According to r2SCAN, CuAu6Zn8 (space group R-3) has a 400–700 nm absorption cross section per volume of a sphere in water in the small-particle limit of 21 μm²/μm³ and a 700–1350 nm absorption cross section per volume of a sphere in water in the small-particle limit of 3.0 μm²/μm³.

At the r2SCAN level, Zn3MnS4 (space group P-43m) shows a B/G of 2.48, a speed of sound (longitudinal) of 5.38 km s⁻¹, a transverse wave speed cT of 2.75 km s⁻¹, a Debye velocity of 3.08 km s⁻¹, a θ_Debye of 337 K and a minimum lattice thermal conductivity κ_min of 0.82 W/(m·K).

At the r2SCAN level, Ba2AuZn5 (space group Cmcm) shows a R at λ = 450 nm of 55 %, a R at λ = 550 nm of 66 %, a R at λ = 633 nm of 71 % and a R at λ = 650 nm of 71 %.

At the r2SCAN+U level, Ag3NpF8 (space group I4/mmm) shows a L* of 28, an a* coordinate in CIELAB color space of 1, a CIELAB yellow-blue coordinate b* of -6 and a C* of 6.